ωB97X-D3(BJ) predicts that the gas-phase abstraction TS for SiH₂Cl₂ + H → SiH₂Cl + HCl (doublet path) has an abs(ν_imag) of 94 cm-1, a d(Si–H) of the additional bond between the reactants of 1.60 Å, a Mayer bond order of the additional Si–H bond between the two reactants of 0.60, a Hirshfeld group charge Q of the atoms originating from the first reactant of 0.00 e and a fragment spin population of reactant 1 of 0.90.
ωB97X-D3(BJ) gives the transition state of the gas-phase ligand metathesis of CrO₂Cl₂ with Si₂H₆ yielding CrH(O)₂Cl and SiH₃SiH₂Cl (singlet path) an abs(ν_imag) of 200 cm-1, a d(Cr–Si) of the additional bond between the reactants of 3.01 Å, a Mayer bond order of the additional Cr–Si bond between the two reactants of 0.20 and a Hirshfeld group charge Q of the atoms originating from the first reactant of -0.12 e.